Calculated properties

| Crystal | Space group | System | Theory | Remark | Result |
|---|---|---|---|---|---|
| HfMoO4 | Cmmm | (100) surface, 6.7 Å film | DFT-r2SCAN | - | density of states N(E) averaged over approximately E_F ± 0.2 eV 0.257 states/eV per atom; DOS spin polarization near E_F 100 %; maximum local spin moment 1.164 μB |
| WPt4Cu3 | I4/mmm | (100) facet, film thickness 5.8 Å | BEEF-vdW | - | density of states N(E) averaged over approximately E_F ± 0.2 eV 0.785 states/eV per atom |
| PtCuGa4 | P4/mmm | (101) facet, film thickness 13.5 Å | DFT-HSE06 | - | density of states N(E) averaged over approximately E_F ± 0.2 eV 0.314 states/eV per atom |
| CoNi2Al4 | R-3m | - | HISS | - | density of states N(E) averaged over approximately E_F ± 0.2 eV 0.127 states/eV per atom |
| Hf2CrN3 | Immm | (010) facet, film thickness 8.9 Å | DFT-r2SCAN | - | density of states N(E) averaged over approximately E_F ± 0.2 eV 0.203 states/eV per atom; DOS spin polarization near E_F -28.79 %; maximum local spin moment 3.178 μB |
| La5CoAu2 | Pbam | (010) facet, film thickness 12.4 Å | vdW-DF-cx | - | density of states N(E) averaged over approximately E_F ± 0.2 eV 0.957 states/eV per atom |
| MoCr | - | (110) film, t ≈ 10 Å, outermost Cr atoms replaced with W | DFT-r2SCAN | - | density of states N(E) averaged over approximately E_F ± 0.2 eV 0.810 states/eV per atom |
| V2Pt | Fmmm | (001) facet, film thickness 17.6 Å | LDA (VWN) | - | density of states N(E) averaged over approximately E_F ± 0.2 eV 1.375 states/eV per atom |
| Au2In3 | P6_3/mmc | (0001) facet, film thickness 19.9 Å | r2SCAN+D3(BJ) | doubtful | density of states N(E) averaged over approximately E_F ± 0.2 eV 0.415 states/eV per atom |
| CoNi | Pnma | (100) facet, film thickness 8.5 Å | AM05 | - | density of states N(E) averaged over approximately E_F ± 0.2 eV 1.277 states/eV per atom; DOS spin polarization near E_F -74.49 %; maximum local spin moment 1.869 μB |
| LaSn | - | (001) film, film thickness ~13 Å | DFT-HSE06 | - | density of states N(E) averaged over approximately E_F ± 0.2 eV 0.481 states/eV per atom |
| CuInGa3 | P21/m | - | DFT-PBEsol | - | density of states N(E) averaged over approximately E_F ± 0.2 eV 0.345 states/eV per atom |
| Mn2Fe2Co | Fmmm | (010) facet, film thickness 3.9 Å | WC | - | density of states N(E) averaged over approximately E_F ± 0.2 eV 1.101 states/eV per atom; DOS spin polarization near E_F -20.34 %; maximum local spin moment 2.548 μB |
| PuCl3 | P6_3/m | (0001) facet, film thickness 4.2 Å | LDA+U | doubtful | density of states N(E) averaged over approximately E_F ± 0.2 eV 0.615 states/eV per atom; DOS spin polarization near E_F 100 % |
| BaNi2Ge | P6_3/mmc | (10-10) facet, film thickness 3.6 Å | DFT-PBEsol | doubtful | density of states N(E) averaged over approximately E_F ± 0.2 eV 1.103 states/eV per atom |
| Co6Cu | C2/m | - | DFT-HSE06 | - | density of states N(E) averaged over approximately E_F ± 0.2 eV 0.277 states/eV per atom; DOS spin polarization near E_F -23.93 %; maximum local spin moment 2.097 μB |